Calculated properties

We ran GGA-PBEsol on the (100) face of CuAsO4 in I4_1md (9.5 Å thick film) and found that its VBM depth below vacuum is 7.45 eV. When the (010) face of TlInF3 in C2/m (8.7 Å thick film) is calculated with DFT-LDA, the VBM depth below vacuum is 5.71 eV. We ran HISS+SOC on the (11-20) surface of ScAgTe2 in R3m (4.2 Å film) and found that its VBM depth below vacuum is 6.20 eV. We ran BEEF-vdW on a 2D form of HfSeHBr in R3m (2-layer) (remark: doubtful) and found that its VBM depth below vacuum is 6.40 eV. We ran r2SCAN meta-GGA on a neutral S vacancy (site 1 of 3) in a sheet of Pt2S3Se (36-atom supercell) (remark: doubtful) and found that its VBM depth below vacuum is 5.80 eV. When a 2D form of Mn2GeI6 in P-31m (1-layer slab) is calculated with HSEsol (remark: not the ground state), the VBM depth below vacuum is 6.42 eV. When a (10-10) film of NaSrBi (about 7 Å thick (on the ordered crystal's own axes), with Ba for the outermost Sr) is calculated with GGA-PBEsol, the VBM depth below vacuum is 2.82 eV. We ran HSE06 hybrid DFT on the (001) surface of NaAlSe2 in C2/m (11.3 Å film) and found that its VBM depth below vacuum is 6.87 eV. When the (100) face of Rb5Cl4I in C2/m (20.5 Å thick film) is calculated with LAK, the VBM depth below vacuum is 4.52 eV. We ran BLYP on a neutral O vacancy (site 1 of 3) in a sheet of arsenious oxide (20-atom supercell) and found that its VBM depth below vacuum is 5.05 eV. We ran GGA-PBEsol on the (10-10) surface of Cs2SnCl6 in P-3m1 (18.7 Å film) and found that its VBM depth below vacuum is 6.31 eV. We ran SG4 on the (110) face of Cu2HgGeS2Te2 in Fmm2 (11.6 Å thick film) and found that its VBM depth below vacuum is 5.08 eV. We ran HSE06 hybrid DFT on the (101) face of Rb2OsCl4Br2 in I4/mmm (11.6 Å thick film) (remark: doubtful: this k-mesh is coarse for a metal) and found that its VBM depth below vacuum is 5.97 eV. We ran DFT-LDA on the (100) surface of In5PAs3Sb in Imm2 (8.7 Å film) and found that its VBM depth below vacuum is 4.90 eV. When the (010) surface of Pb4SnS4Se in Cm (6.3 Å film) is calculated with DFT-LDA, the VBM depth below vacuum is 4.56 eV. When the (100) face of BeHg3Te4 in I-42m (15.7 Å thick film) is calculated with TASK (remark: doubtful: the cells may differ in a second way, such as a distortion that only some of them made, so their differences needn't come from the stated change), the VBM depth below vacuum is 5.17 eV. When the (11-20) face of InGeGaTe3 in P3m1 (4.2 Å thick film) is calculated with WC, the VBM depth below vacuum is 4.95 eV. When a sheet of MoSSe in Pmma (1 layer) is calculated with HSE06+D3, the VBM depth below vacuum is 5.99 eV. We ran HSE06 hybrid DFT on the (010) face of blossite (copper divanadate) (10.2 Å thick film) (remark: not the ground state) and found that its VBM depth below vacuum is 7.88 eV. When the (010) face of In2ZrF6 in C2/m (7.7 Å thick film) is calculated with BEEF-vdW, the VBM depth below vacuum is 7.06 eV. We ran vdW-DF2 on a 2D form of Ge2ZrF8 in C2/m (3-layer) and found that its VBM depth below vacuum is 7.70 eV. We ran GGA-PBEsol on the (11-20) face of Na2ThF6 in P-31m (5.6 Å thick film) and found that its VBM depth below vacuum is 7.92 eV. When a 2D form of Mo2S3Te in P2/m (2-layer) is calculated with rVV10, the VBM depth below vacuum is 4.51 eV. We ran HSEsol on the (010) surface of Hg3Zn2Se2Te3 in Cm (8.7 Å film) and found that its VBM depth below vacuum is 5.66 eV.